Computed values

When the gas-phase dissociative ionization e⁻ + ZrCl3(dmp) → ZrCl3⁺ + dmp + 2 e⁻ (dmp: 3-dimethylaminopropyl) is calculated with B2GP-PLYP-D3(BJ)//ωB97X-D3(BJ) (remark: not checked against measurements), the thermochemical threshold at 0 K is 11.73 eV.
We ran CCSD(T)//ωB97X-D3(BJ) on dissociative attachment of a free electron to an isolated RuCl molecule producing Ru and Cl⁻ (remark: not checked against measurements; includes a large, rough spin-orbit shift; an atom's spin-orbit lowering may be too small) and found that its thermochemical threshold at 0 K is 0.12 eV.
When the loss of Br⁻ from MgBr(OH) on gas-phase electron attachment to leave neutral Mg(OH) is calculated with PBE0-D3(BJ)//ωB97X-D3(BJ) (remark: not checked against measurements), the thermochemical threshold at 0 K is 0.82 eV.
When the gas-phase dissociative electron attachment e⁻ + TeHPh → TeH⁻ + Ph is calculated with r2SCAN-D4//ωB97X-D3(BJ) (remark: not checked against measurements), the thermochemical threshold at 0 K is 0.46 eV.
When the appearance of H⁺ from gaseous SiHCl under electron impact (co-products: SiCl + 2 e⁻) is calculated with B2GP-PLYP-D3(BJ)//ωB97X-D3(BJ) (remark: not checked against measurements), the thermochemical threshold at 0 K is 16.58 eV.
When the gas-phase dissociative ionization e⁻ + ZnEt(NiPr2) → Zn(NiPr2)⁺ + C2H5 + 2 e⁻ is calculated with r2SCAN-D4//ωB97X-D3(BJ) (remark: not checked against measurements; a ground state's spin is unsure), the thermochemical threshold at 0 K is 9.59 eV.
We ran CCSD(T)//ωB97X-D3(BJ) on the gas-phase dissociative ionization e⁻ + BMe3(NCMe) → BMe2(NCMe)⁺ + CH3 + 2 e⁻ (NCMe: acetonitrile) (remark: not checked against measurements) and found that its thermochemical threshold at 0 K is 8.47 eV.
When the gas-phase dissociative ionization e⁻ + SbMe2(SMe) → SbMe2 + SMe⁺ + 2 e⁻ is calculated with r2SCAN-D4//ωB97X-D3(BJ) (remark: not checked against measurements), the thermochemical threshold at 0 K is 11.53 eV.
When the gas-phase dissociative ionization e⁻ + SnMe3(CH2tBu) → SnMe2(CH2tBu)⁺ + CH3 + 2 e⁻ is calculated with ωB97M-V//ωB97X-D3(BJ) (remark: not checked against measurements), the thermochemical threshold at 0 K is 9.01 eV.
When the reaction MoCl5(OH)(g) + e⁻ → MoCl4(OH)⁺(g) + Cl(g) + 2e⁻ is calculated with B2GP-PLYP-D3(BJ)//ωB97X-D3(BJ) (remark: not checked against measurements), the thermochemical threshold at 0 K is 10.26 eV.
When the gas-phase dissociative electron attachment e⁻ + SiMe2(vinyl) → SiMe(vinyl) + CH3⁻ is calculated with PBE0-D3(BJ)//ωB97X-D3(BJ) (remark: not checked against measurements), the thermochemical threshold at 0 K is 2.86 eV.
We ran B2GP-PLYP-D3(BJ)//ωB97X-D3(BJ) on dissociative electron attachment to gas-phase MoSF4 yielding MoSF3⁻ + F (remark: not checked against measurements) and found that its thermochemical threshold at 0 K is 2.14 eV.
When the gas-phase dissociative ionization e⁻ + GaH3(PMe3) → GaH2(PMe3)⁺ + H + 2 e⁻ is calculated with CCSD(T)//ωB97X-D3(BJ) (remark: not checked against measurements), the thermochemical threshold at 0 K is 8.73 eV.
When the gas-phase dissociative ionization e⁻ + Fe(CO)3(NCMe) → Fe(CO)3 + MeCN⁺ + 2 e⁻ (NCMe: acetonitrile) is calculated with r2SCAN-D4//ωB97X-D3(BJ) (remark: not checked against measurements), the thermochemical threshold at 0 K is 13.08 eV.
We ran B2GP-PLYP-D3(BJ)//ωB97X-D3(BJ) on the gas-phase dissociative ionization e⁻ + InH3(C2H4) → InH2(C2H4)⁺ + H + 2 e⁻ (remark: not checked against measurements) and found that its thermochemical threshold at 0 K is 8.98 eV.
When the gas-phase dissociative electron attachment e⁻ + SeCl(OEt) → Se(OEt) + Cl⁻ is calculated with CCSD(T)//ωB97X-D3(BJ) (remark: not checked against measurements), the thermochemical threshold at 0 K is -0.89 eV.
When the gas-phase dissociative electron attachment e⁻ + SiMe2(SH) → SiMe2⁻ + SH is calculated with r2SCAN-D4//ωB97X-D3(BJ) (remark: not checked against measurements), the thermochemical threshold at 0 K is 2.48 eV.
When the gas-phase dissociative electron attachment e⁻ + HfF4(OMe2) → HfF3(OMe2) + F⁻ is calculated with PBE0-D3(BJ)//ωB97X-D3(BJ) (remark: not checked against measurements), the thermochemical threshold at 0 K is 3.63 eV.
We ran PBE0-D3(BJ)//ωB97X-D3(BJ) on the gas-phase dissociative electron attachment e⁻ + Ru(allyl)I(CO)2 → Ru(allyl)I(CO)⁻ + CO (remark: not checked against measurements) and found that its thermochemical threshold at 0 K is -0.48 eV.
We ran CCSD(T)//ωB97X-D3(BJ) on the loss of Br⁻ from TeBr2 on gas-phase electron attachment to leave neutral TeBr (remark: not checked against measurements) and found that its thermochemical threshold at 0 K is -1.27 eV.
We ran r2SCAN-D4//ωB97X-D3(BJ) on the gas-phase ion-pair formation e⁻ + Ge(OMe)3 → Ge(OMe)2⁻ + OCH3⁺ (rearranged) + e⁻ (remark: not checked against measurements) and found that its thermochemical threshold at 0 K is 8.60 eV.
We ran r2SCAN-D4//ωB97X-D3(BJ) on the gas-phase dissociative ionization e⁻ + Fe(CO)3(CNMe) → Fe(CO)2(CNMe)⁺ + CO + 2 e⁻ (CNMe: methyl isocyanide) (remark: not checked against measurements; a ground state's spin is unsure) and found that its thermochemical threshold at 0 K is 8.51 eV.
We ran B2GP-PLYP-D3(BJ)//ωB97X-D3(BJ) on the gas-phase dissociative electron attachment e⁻ + Al(NCO)3 → Al(NCO)2⁻ + NCO (remark: not checked against measurements) and found that its thermochemical threshold at 0 K is 3.10 eV.
When the gas-phase DEA pathway of IrO2(OH)2 with IrO2(OH)⁻ as the ionic fragment and OH as the neutral fragment is calculated with B2GP-PLYP-D3(BJ)//ωB97X-D3(BJ) (remark: not checked against measurements), the thermochemical threshold at 0 K is -0.61 eV.
We ran CCSD(T)//ωB97X-D3(BJ) on the gas-phase dissociative electron attachment e⁻ + TaEt → Ta + C2H5⁻ (remark: not checked against measurements; an atom's spin-orbit lowering may be too small) and found that its thermochemical threshold at 0 K is 2.51 eV.
When the gas-phase dissociative ionization e⁻ + WF5(OSiMe3) → WF4(OSiMe3) + F⁺ + 2 e⁻ is calculated with B2GP-PLYP-D3(BJ)//ωB97X-D3(BJ) (remark: not checked against measurements), the thermochemical threshold at 0 K is 22.42 eV.
We ran r2SCAN-D4//ωB97X-D3(BJ) on gas-phase OH⁺ formation via e⁻ + MoF(OH) → MoF + OH⁺ + 2e⁻ (remark: not checked against measurements) and found that its thermochemical threshold at 0 K is 17.10 eV.
When gas-phase Sb(OH)2⁺ production via e⁻ + Sb(OH)3 → Sb(OH)2⁺ + OH + 2e⁻ is calculated with PBE0-D3(BJ)//ωB97X-D3(BJ) (remark: not checked against measurements), the thermochemical threshold at 0 K is 11.15 eV.
When the loss of Br⁻ from WOBr on gas-phase electron attachment to leave neutral WO is calculated with r2SCAN-D4//ωB97X-D3(BJ) (remark: not checked against measurements; a ground state's spin is unsure), the thermochemical threshold at 0 K is 1.03 eV.
When the TaCl4⁺ + GeH3⁻ channel in the electron-impact ion-pair dissociation of gas-phase Ta(GeH3)Cl4 is calculated with r2SCAN-D4//ωB97X-D3(BJ) (remark: not checked against measurements), the thermochemical threshold at 0 K is 7.24 eV.
When the loss of F⁻ from InF2Cl on gas-phase electron attachment to leave neutral InFCl is calculated with r2SCAN-D4//ωB97X-D3(BJ) (remark: not checked against measurements), the thermochemical threshold at 0 K is 1.07 eV.
We ran r2SCAN-D4//ωB97X-D3(BJ) on gas-phase HfCl3⁺ production via e⁻ + HfCl3(NH2) → HfCl3⁺ + NH2 + 2e⁻ (remark: not checked against measurements) and found that its thermochemical threshold at 0 K is 12.27 eV.